First-principles data

formula	symmetry	system	functional	mean outward shift of the defect site's first shell of neighbours [Å]	largest shift of a host atom [Å]
LaPdGa2Al4	P4/mmm	neutral gallium-site vacancy (V_Ga), 32-atom cell	DFT-r2SCAN	-0.137	0.198
Ba6Pt2Au	P-31m	neutral platinum-site vacancy (V_Pt), 27-atom cell	DFT-r2SCAN	0.157	0.158